| crystal | symmetry | case | theory | remark | surface energy [J/m2] |
|---|---|---|---|---|---|
| Ca2LaSbO6(001) surface | P21/c | t_film = 16.5 Å | HISS+SOC | doubtful: it includes the strain energy of another functional's geometry | 1.4 |
| NbW2Mo4(100) surface | I4mm | t_film = 7.9 Å | PET-OMat-S (machine-learned potential) | - | 3.4 |
| Rb2NbCl6(111) surface | Fm-3m | t_film = 11.5 Å | r²SCAN+SOC | doubtful: it includes the strain energy of another functional's geometry | 0.1 |
| C11b Ti2Pd(101) surface | - | t_film = 14.7 Å | DFT (r2SCAN) | - | 2.2 |
| La3Pt2NiSn3(10-10) surface | P-62m | t_film = 6.6 Å | r²SCAN+rVV10 | - | 1.4 |
| LaCuCoP2 | I-4m2 | (100) surface, 7.9 Å film | HSEsol | doubtful: it includes the strain energy of another functional's geometry | 1.3 |
| TaMo(110) surface | P4mm | t_film = 9.0 Å | DFT (PBEsol) | - | 3.0 |
| anticotunnite Mg2Si(001) surface | - | t_film = 4.0 Å | HISS | doubtful: it includes the strain energy of another functional's geometry | 0.7 |
| Cu2SiSe3(100) surface | Imm2 | t_film = 11.7 Å | r²SCAN+D3(BJ)-ATM | - | 0.3 |
| USbTe(100) surface | P4/nmm | t_film = 8.5 Å | DFT (r2SCAN) | doubtful: it includes the strain energy of another functional's geometry | 0.8 |
| Pd3Al(101) surface | I4/mcm | t_film = 4.4 Å | DFT (r2SCAN) | - | 1.5 |
| PbCuF4 | C2/m | (010) surface, 5.7 Å film | DFT (PBEsol) | doubtful: the cells may differ in a second way, such as a distortion that only some of them made, so their differences needn't come from the stated change | 0.3 |
| FeCo2Ni4(11-20) surface | R3m | t_film = 4.9 Å | EAM (force field) | - | 2.1 |
| Sc2SbTe(11-20) surface | R3m | t_film = 6.0 Å | DFT (PBEsol) | - | 0.9 |
| YGeS(101) surface | P4/nmm | t_film = 13.7 Å | DFT (r2SCAN) | - | 0.9 |
| Ru2CoAg(11-20) surface | P3m1 | t_film = 6.7 Å | DFT (PBEsol) | - | 2.6 |
| Ca2Cu2Sn(010) surface | C2/c | t_film = 8.4 Å | DFT (r2SCAN) | - | 0.9 |
| Ti2Ga5(100) surface | P4/mbm | t_film = 9.0 Å | DFT (PBEsol) | - | 1.7 |
| Ir2RhCo3(11-20) surface | P3m1 | t_film = 7.9 Å | hybrid DFT (HSE06) | doubtful: it includes the strain energy of another functional's geometry | 2.5 |
| NbNiAl2(100) surface | I-4m2 | t_film = 7.5 Å | PET-OMat-S (machine-learned potential) | - | 1.7 |
| SrAg2Al2(110) surface | P4/nmm | t_film = 6.6 Å | r²SCAN+SOC | doubtful: it includes the strain energy of another functional's geometry | 0.9 |
| WRuB4(11-20) surface | P-6m2 | t_film = 8.7 Å | DFT (r2SCAN) | - | 3.2 |
| SrAu2Zn2(100) surface | P4/nmm | t_film = 6.8 Å | PET-OMat-S (machine-learned potential) | - | 0.6 |
| CaIn2Ir4Ge4(100) surface | I-42m | t_film = 10.3 Å | PET-OMAD-S (machine-learned potential) | - | 1.8 |